| crystal | space group | case | theory | remark | result |
|---|---|---|---|---|---|
| Sc3InO2 | #59 | neutral Sc_i center, 24-atom cell | MS-PBEl | - | density of states within about 0.4 eV of the Fermi level 0.552 states/eV per atom |
| Pd5Bi2 | #2 | neutral Pd_Bi center (11-fold site), 28-atom cell, Bi-rich | DFT-HSE06 | doubtful: it includes the strain energy of another functional's geometry | formation energy 2.1 eV |
| Pb2TiNbO6 | #123 | - | DFT-PBEsol | - | density of states within about 0.4 eV of the Fermi level 0.263 states/eV per atom |
| potassium uranate | #139 | U-site vanadium, 20% V | DFT-PBEsol | - | net spin moment of the cell 1 μB; largest spin moment on one atom 0.097 μB |
| Ga2Al5As7 | #44 | - | LAK | - | calculated widest gap near the Fermi level 2.037 eV; calculated gap between filled and empty levels 2.037 eV |
| CsRb2Mg12As9 | #65 | - | DFT-r2SCAN | - | mean electron effective mass 0.37 electron masses |
| Hf2SnS6 | #162 | - | rVV10 | doubtful: the gap is so narrow that the bands may be inverted | mean electron effective mass 0.49 electron masses |
| BaRh2Zn2 | I4/mmm | La substituting for Ba, 1 in 5 | r2SCAN+SOC | doubtful: it includes the strain energy of another functional's geometry | substitution energy -1.4 eV |
| Y3Co3In | #63 | neutral Co_In center, 42-atom cell, from the pure elements | DFT-PBEsol | - | formation energy 1.2 eV |
| Fe4GaAl5 | #123 | (110)-oriented surface, 6.2 Å film | DFT-PBEsol | - | surface energy 1.9 J/m² |
| Sr4Zn | I4/mmm | neutral Zn interstitial, 25-atom cell, Zn-rich | r2SCAN+rVV10 | - | formation energy 0.2 eV |
| VPtGa | I4mm | neutral Ga vacancy, 27-atom cell | DFT-HSE06 | - | density of states within about 0.4 eV of the Fermi level 0.297 states/eV per atom |